DFT results

| Crystal | System | Theory | Length of the new H-P bond in the product [Å] |
|---|---|---|---|
| otherwise hydrogen-terminated Si(001) 2x1 surface | reaction PHC(CH3)3* → PH2* + CH2C(CH3)2(g) (β-hydride elimination; the group's β H atom goes to the P atom that bore the alkyl) at the two atoms of one dimer (Si-PHC(CH3)3 and Si-H), 2.36 nm² cell | r2SCAN+rVV10 | 1.42 |